Compound	Symmetry	Case	Functional	Result
InAuZrTe₃	P2₁/m	(010) facet, film thickness 4.1 Å	HSE06 hybrid DFT	computed smallest valence-to-conduction band gap at the same k-point 1.785 eV
HfTa₂MoC₄	I4̄m2	tin on the tantalum site (site 1 of 2), x_Sn = 6.25%	r2SCAN+rVV10+SOC	mean density of states in a window of roughly ±0.4 eV centred on EF 0.334 states/eV per atom